LAK with a full core hole on r²SCAN geometries predicts that an O atom (neighbours Ga at 1.81 Å (which has 4 O), Zn at 1.89 Å (3 O), In at 2.08 Å (5 O)) in amorphous InGaZnO4 of low density (5.24 g/cm³) (defect-free, quenched sample 4, 1 eV broadening, energy scale calibrated to ZnO's measured peak) (remark: not checked against measurements; a learned potential made the glass) has an O K-edge absorption cross section at the 1st of 3 peaks of 1.16 Mb, an O K-edge absorption cross section at the 2nd of 3 peaks of 1.05 Mb and an O K-edge absorption cross section at the 3rd of 3 peaks of 0.90 Mb.

LAK with a full core hole on r²SCAN geometries predicts that an O atom (neighbours In at 2.18 Å (which has 6 O), In at 2.21 Å (6 O), In at 2.28 Å (7 O), In at 2.30 Å (6 O)) in amorphous indium-gallium oxide (1:1 In:Ga) (pristine, quenched model 4, 1 eV broadening, energies calibrated against the measured ZnO peak) (remark: not checked against measurements; a learned potential made the glass) has an O K-edge absorption cross section at the 1st of 3 peaks of 1.15 Mb, an O K-edge absorption cross section at the 2nd of 3 peaks of 0.91 Mb and an O K-edge absorption cross section at the 3rd of 3 peaks of 0.36 Mb.